DFT results

Compound & Case & Theory & Remark & Result \\
\hline
3C-SiC & Va_Si-N_Si complex, most stable configuration on the diffusion path & HSE06 & a rival form or path lies close; not checked against measurements & relaxation volume (charge state -1, electron reservoir at the VBM) -10.3 Å³; trace of the relaxation volume tensor for q = -1, EF at the CBM -9.8 Å³ \\
Si-I & Va_Si-Te_Si complex, most stable configuration on the diffusion path & HSE06 & the same calculation in r2SCAN missed its lab check & relaxation volume ΔV_rel of the 0 charge state -4.0 Å³ \\